r2SCAN+rVV10 run on O vacancy near the o-HfO2(100)/a-SiO2 interface, 1.8 Å into the orthorhombic HfO2 from interface 1, total charge 0, reaction: the O vacancy + H2 → 2 H on its cations (remark: one path at one site in one model; an end point may not be fully relaxed; not checked against measurements) finished: initial-state energy relative to the isolated neutral site and gas-phase H2 = -0.03 eV
BEEF-vdW on rev-vdW-DF2 geometries run on bare AlN(10-10), ordered monolayer of the thiol C12H23F3S (R-SH → RS* + H*, R = 12,12,12-trifluorododecyl, H* on a surface anion), 4.32 molecules per nm², 2 per cell (remark: not checked against measurements) finished: ΔE_rxn per molecule (vs uncoated surface + gas, negative if favourable) = -3.48 eV
optB88-vdW//rev-vdW-DF2 run on the reaction Ru(CH2CHCH2)2(cod)* → Ru(cyclo[CCH2CH2CHCHCH2CH2CH])(CH2CHCH2)2* + H* on Ru(0001) precovered with 7.5 O per nm², 1.59 nm² cell, cod: 1,5-cyclooctadiene (remark: the same calculation in rev-vdW-DF2 missed its lab check on clean surfaces' barriers; the barrier may be too high, as the path starts above the reactants' lowest state) finished: transition-state energy relative to the adsorbed reactant = 1.47 eV, transition-state energy relative to that on the clean surface, both referenced to the gas phase = 0.42 eV
RPBE//rev-vdW-DF2 run on reaction Co(CH3CH(CH2)CH3)(tmeda)Cl* → Co(CH3C(CH2)CH3)(tmeda)Cl* + H* on Al/Co-terminated CoAl(110), tmeda: tetramethylethylenediamine (remark: a bond is so stretched that an adsorbate may be little more than its pieces; may include the slab's own magnetism; the barrier may be far too high, as the path may not begin at the reactant's lowest pose) finished: transition-state energy relative to the adsorbed reactant = 0.89 eV
r2SCAN run on amorphous In-Ga-Zn oxide (In:Ga:Zn = 2:1:3), O atom (bonded to 3 In and 1 Zn; 2.92 Å from the defect) at an O vacancy holding one H (charge -1; as H on metal; the missing O was bonded to 3 In; nearest metals In at 2.1 Å, In at 2.6 Å, In at 2.6 Å, Ga at 2.6 Å and Ga at 3.1 Å) (remark: such values missed their lab check; a learned potential made the glass; the structure isn't a minimum in HSE06; it may ionize in a larger cell; metals trap two of the electrons, and in HSE06 such forms are almost never as stable as charge +1) finished: ¹⁷O NMR quadrupolar coupling parameter C_Q = 2.86 MHz, quadrupolar asymmetry parameter ηQ = 0.35
harmonic transition-state theory on RPBE//rev-vdW-DF2 run on reaction Co(acac)2* → Co(acac)* + acac* on Si-terminated CoSi2(111) precovered with 16.1 Si per nm², 1.49 nm² cell, acac: acetylacetonate (remark: the barrier may be too high, as the path starts above the reactants' lowest state; the program warned about an electronic state; may be too fast, as any rise to the separated fragments isn't counted) finished: log10 of the reaction probability per incident gas molecule at 300 °C = -15.0
ωB97X-D3(BJ) run on the reactant complex of the gas-phase abstraction Ni(EtCp)2 + F → Ni(cyclo[C(CHCH3)CHCHCHCH])(EtCp) + HF, doublet finished: S − S(separated reactants) at 298 K and 1 bar = -132.0 J/(mol K), r_Ni–F (extra reactant–reactant bond) = 1.78 Å, Mayer bond order (MBO) of the additional Ni–F bond linking the reactants = 0.76, sum of Hirshfeld charges on the atoms of the first reactant = 0.34 e, net unpaired spin population on the atoms from the first reactant = 0.95
PBEsol on r2SCAN geometries run on diantimony tritelluride, Te recoil, tetradymite structure, bonded to 6 Sb, 140-atom cell at 0 K, at r2SCAN+rVV10's lattice, kicked along [0.66 -1 0.34 -0.02], 48° from pointing at a bonded neighbour, on a line that passes 0.9 Å from the Te atom 4.2 Å ahead, one trajectory after a recoil of 15.7 eV (remark: not checked against measurements) finished: E_stored (relaxed defect configuration) = 3.28 eV
PBEsol on HSE06 geometries run on monoclinic ZrO2 (P21/c), Al on Zr's site next to Si on Zr's site, charge 0, spin 1/2, about C1 symmetry, nucleus: Zr with 7 O at 2.04 to 2.36 Å, 2.16 Å from the atom with the most spin (remark: a lower, rearranged state exists; the isotropic part lacks core polarization) finished: ⁹¹Zr dipolar hyperfine term T (A∥ = a_iso + 2T) = -0.37 MHz
HSE06 ΔSCF on r2SCAN+rVV10 geometries run on hydroxylated wz-ZnO(0001) (5.6 μ-OH nm⁻²), surface Zn atom (bonded to 4 O; 1.3 Å below the adsorbate-free surface's top heavy atom; one of 2 alike) beside intact adsorbed N2H4, coverage 0.92 per nm² (remark: the slab has an unscreened polarization field; the slab's own field lowers the top's lines by roughly 0.2 eV against the substrate's; a bond of the surface opens) finished: Zn 2p3/2 BE shift from the substrate signal = 0.60 eV
rev-vdW-DF2 run on Ti(N(CH3)2)2Cl2 adsorbed on Al-terminated Al3Ti(110) precovered with 2.9 CH3CH(CH2)CH3 per nm², 1.4 nm² cell (remark: this method missed its lab check on clean surfaces; the layer rearranges into a higher form than its reference, and a lower one may exist; the search may have missed a lower arrangement of the layer) finished: surface binding energy of the adsorbate, Eb (negative if bound) = -1.09 eV, change in E_ads with respect to the pristine surface (positive = less strongly bound) = 1.08 eV
G0W0@ωB97X-D3(BJ)//ωB97X-D3(BJ) run on gaseous Zr(SiMe3)Cl3, name: trichloro(trimethylsilyl)zirconium (remark: not checked against measurements) finished: EB of occupied level 1 (numbered from the HOMO, degenerate levels grouped) = 8.7 eV, EB of occupied level 2 (numbered from the HOMO, degenerate levels grouped) = 11.1 eV, EB of occupied level 3 (numbered from the HOMO, degenerate levels grouped) = 11.9 eV, EB of occupied level 4 (numbered from the HOMO, degenerate levels grouped) = 12.2 eV, EB of occupied level 5 (numbered from the HOMO, degenerate levels grouped) = 12.5 eV, EB of occupied level 6 (numbered from the HOMO, degenerate levels grouped) = 13.1 eV
r2SCAN run on Cl on O's site in amorphous In-Ga-Zn oxide (In:Ga:Zn = 1:1:2), at an O site originally bonded to In at 2.04 Å, Zn at 2.07 Å, Zn at 2.10 Å, In at 2.17 Å (remark: a learned potential made the glass; not checked against measurements; one site in one model; includes a lasting rearrangement of the glass) finished: Fermi level, counted upwards from the conduction band minimum, at which the ion takes two electrons and parts into a neutral O vacancy and a distant ion (charge +1) = 0.76 eV
RPBE on r2SCAN geometries run on hydrogen-terminated silicon (100) in the 2×1 reconstruction (one H at each end of every dimer), one impact of a neutral 50 eV Ar atom, incident at 75° from the normal, on a line that passes 1.61 Å from H 1.4 Å above the top and 0.75 Å from H 1.4 Å above the top, slab at 0 K (remark: not checked against measurements; one trajectory, not a mean) finished: net energy change of the relaxed slab plus any departed species at rest, relative to the pristine slab and the free projectile = 2.68 eV
HSE06 run on oxygen-vacancy–nitrogen complex near the interface of an amorphous Al2O3 film on amorphous In3GaZn2O8, 0.4 Å into the amorphous Al2O3 from interface 2 (remark: one site in one model; a nearby site is lower; a lower state of another sort isn't counted; includes a wider rearrangement of the stack; a lower structure may be missing; an unsure charge correction; not checked against measurements) finished: energy required to remove the N atom to a free atom, with the Fermi level at the VBM of amorphous In3GaZn2O8 = 7.16 eV, dissociation energy for release of a free N atom, EF at midgap of a-In3GaZn2O8 = 3.77 eV
HSE06 run on theta-aluminum(III) oxide, Al vacancy, on the Al site with 4 O neighbours at a mean 1.77 Å, net spin 2 μB at charge +1 and 3 μB at charge 0 (remark: the spin is unsure) finished: (+1/0) defect level above the top of the valence band = 0.86 eV, (+1/0) defect level below the bottom of the conduction band = 5.71 eV
HSE06 on r2SCAN geometries run on amorphous Ga-Zn oxide (Ga:Zn = 2:1), O atom (bonded to 3 Ga and 1 Zn; 3.71 Å from the defect) at an O vacancy with one H 3.5 Å away (charge -1; as H on metal; the missing O was bonded to 2 Ga and 1 Zn; the metals nearest to the vacant site are Ga at 1.3 Å, Ga at 1.8 Å, Zn at 2.1 Å, Ga at 3.2 Å and Ga at 3.5 Å) (remark: such values missed their lab check; a learned potential made the glass; metals trap two of the electrons) finished: ¹⁷O NMR quadrupolar coupling parameter C_Q = 3.51 MHz
r2SCAN on HSE06 geometries run on 4H-carborundum (P63mc), Ti–Mg complex (Ti_Si–Mg_Si), 4H polytype, charge -1, spin 1/2, on the quasi-cubic site of Si and the quasi-cubic site of Si, about C1 symmetry, nucleus: Si with 4 C at 1.85 to 1.88 Å, 1.85 Å from the atom with the most spin (remark: the isotropic part lacks core polarization) finished: isotropic ²⁹Si hyperfine parameter A_iso = 27.0 MHz, ²⁹Si anisotropic hyperfine parameter b (with A∥ = a + 2b) = 0.79 MHz
non-spin-polarized r2SCAN+rVV10//rev-vdW-DF2 in VASP run on the reaction MoBr4* → MoBr3* + Br* on β-Mo2N(001) (remark: the same calculation in rev-vdW-DF2 missed its lab check; these minima needn't be the lowest) finished: ΔE‡_fwd relative to the local minimum adjoining the TS on the reactant side = 0.056 eV, reverse Ea from the product-side minimum next to the TS = 0.342 eV
PBEsol run on HfO2(-111) (monoclinic, hydroxylated, terminal OH 2.3/nm², bridging OH 2.3/nm²), band of the Hf-O stretch of OH bonded to Hf (mixed with the torsion of OH bonded to Hf; one mode per cell) at the reacting site before the step O-H* + GaEt3 → O-GaEt2* + C2H6, 1.3 nm² cell (remark: such values missed their lab check in r2SCAN+rVV10) finished: harmonic normal-mode frequency = 508 1/cm
r2SCAN run on a-In-Zn-O (cation ratio In:Zn = 1:3), O atom (bonded to 4 Zn; 3.14 Å from the defect) at an O vacancy holding one H (charge -1; as H on metal; the missing O was bonded to 1 In and 3 Zn; nearest metals Zn at 1.9 Å, Zn at 2.0 Å, Zn at 2.1 Å, In at 2.2 Å and Zn at 3.1 Å) (remark: not checked against measurements; a learned potential made the glass; it may ionize in a larger cell; metals trap two of the electrons, and in HSE06 such forms are almost never as stable as charge +1; without the cell's charged background, about 0.2 eV higher per unit of positive charge; with the core hole its sign may differ) finished: initial-state O 1s core-level shift (CLS) from the mean O binding energy in the defect-free film = 0.11 eV, ΔEB(O 1s, initial state) with respect to the same site in the defect-free cell = 0.17 eV
r2SCAN run on a-Ga-Zn-O (cation ratio Ga:Zn = 1:2), O atom (neighbours Ga at 1.83 Å (which has 4 O), Zn at 1.95 Å (4 O), Zn at 1.96 Å (4 O), Zn at 2.38 Å (4 O); 2.55 Å from the defect) at interstitial H (charge -1; as H on metal; nearest metals Zn at 1.7 Å, Zn at 1.8 Å, Zn at 1.9 Å, Zn at 2.6 Å and Zn at 3.3 Å) (remark: not checked against measurements; a learned potential made the glass; usually not the lowest form at this charge; without the cell's charged background, about 0.2 eV higher per unit of positive charge; with the core hole its sign may differ) finished: initial-state O 1s core-level shift (CLS) from the mean O binding energy in the defect-free film = 0.20 eV, ΔEB(O 1s, initial state) with respect to the same site in the defect-free cell = -0.44 eV
B3LYP-D4/C-PCM run on intermediate in the aqueous cleavage of the Si-N bond of SiF3-NHSiH3 (a cluster model of silicon nitride) by water, no further explicit waters, etchant at 1 mol/L, associative path; at this point: adduct finished: silicon–nitrogen separation along the bond to the leaving group = 1.963 Å, new Si–O bond length = 1.648 Å, new bond–leaving group bond angle = 86 degrees
HSE06 ΔSCF run on amorphous InGa3Zn2O8 with an amorphous Al2O3 overlayer, O atom (bonded to 3 Al at 1.75 to 1.97 Å; 5.6 Å into the amorphous Al2O3 from the interface) in a stack (remark: atoms' shifts narrowly missed their lab check; one small model of the interface) finished: O 1s chemical shift from the average binding energy in the bulk-like region of the amorphous Al2O3 = 0.01 eV
detailed balance with unit sticking on optB88-vdW//rev-vdW-DF2 run on H2O adsorbed on Al/Cu-terminated θ-CuAl2(101) (remark: the same calculation in rev-vdW-DF2 missed its lab check on binding energies) finished: desorption rate constant at 200 °C, log10(k/s⁻¹) = 10.3, desorption rate constant at 300 °C, log10(k/s⁻¹) = 11.1, desorption rate constant at 400 °C, log10(k/s⁻¹) = 11.7
rev-vdW-DF2 run on loss of one O atom from adsorbed HCHO to the Ir(111) surface, leaving CH2* and O*, at a PF3 precoverage of 2.9 per nm², 1.03 nm² cell finished: dTS(C-O), breaking bond = 2.16 Å, imaginary frequency of the transition state (magnitude, rigid slab) = 370 1/cm, Q_ads^TS (Bader, net) = -0.66 e, E_ZPE(TS) − E_ZPE(IS) = -0.08 eV
ωB97X-D3(BJ) run on protonolysis reaction ScClF2(g) + HF(g) → ScF3(g) + HCl(g) finished: Sc–F internuclear separation for the new bond in the first-listed product = 1.85 Å, MBO of the newly formed Sc–F bond in product 1 = 0.88, Hirshfeld charge of Sc in the first product = 0.99 e, r(H–Cl) for the bond formed in the second product = 1.28 Å, MBO(H–Cl) for the new bond in the second product = 0.99
r2SCAN run on amorphous In-Ga-Zn-O (In:Ga:Zn = 1:3:2), O atom (bonded to 1 In, 1 Ga and 2 Zn; 3.50 Å from the defect) at an O vacancy holding one H (charge +1; as H on metal; the missing O was bonded to 2 In, 1 Ga and 1 Zn; nearest metals In at 2.0 Å, Zn at 2.1 Å, In at 2.4 Å, Ga at 3.0 Å and Ga at 3.3 Å) (remark: such values missed their lab check; a learned potential made the glass) finished: ¹⁷O NMR quadrupolar coupling parameter C_Q = -2.60 MHz, quadrupolar asymmetry parameter ηQ = 0.52
r2SCAN run on CuAu-I ordered InGaAs2 (P-4m2), S on As's site next to interstitial H, In and Ga in alternate (001) planes (the real alloy is mostly random), charge 0, Cs symmetry, local vibrational mode: the highest of 5, mainly a stretch of Ga-H finished: H→D isotope shift of the defect's harmonic vibrational frequency = -491.1 1/cm, ratio of harmonic wavenumbers before and after replacing the H atom in the defect with deuterium = 1.406
LAK + Landauer transport run on Cu/Cu via interface, fcc (111) on both sides, with 12 B atoms/nm² at the interface, listed from the bottom up, close-packed rows parallel, the two leads aligned (remark: the same calculation in r2SCAN missed its lab check on sharp joins of pure metals; an idealized interface; a lower structure may exist) finished: AR = 0.488 fΩ m², mean electron reflectivity = 35.3 %, Landauer G/A = 0.7229 ×10¹⁵ S/m²
r2SCAN run on amorphous In-Ga-Zn-O (In:Ga:Zn = 5:1:6), O atom (bonded to 2 In, 1 Ga and 1 Zn; 3.85 Å from the defect) at an O vacancy holding one H (charge -1; as H on metal; the missing O was bonded to 4 In; nearest metals In at 1.5 Å, In at 2.1 Å, In at 2.2 Å, In at 2.5 Å and Zn at 3.7 Å) (remark: such values missed their lab check; a learned potential made the glass; it may ionize in a larger cell; metals trap two of the electrons, and in HSE06 such forms are almost never as stable as charge +1) finished: ¹⁷O NMR quadrupolar coupling parameter C_Q = -2.82 MHz, quadrupolar asymmetry parameter ηQ = 0.53
PBEsol ΔSCF on r2SCAN+rVV10 geometries run on (111)-oriented bixbyite In2O3 with a bare surface, Hf atom (in Cl3Hf; bonded to 3 Cl, and to 3 O of the surface) of reacted HfCl4 (split into Cl3Hf (on In and O) and Cl (on In)), coverage 0.56 per nm² (remark: not checked against measurements; other products may be lower; less sure for a transition metal in a compound) finished: Hf 4f7/2 XPS peak shift in binding energy, referenced to Hf with 4 bonded Cl neighbours in HfCl4 vapour = -2.11 eV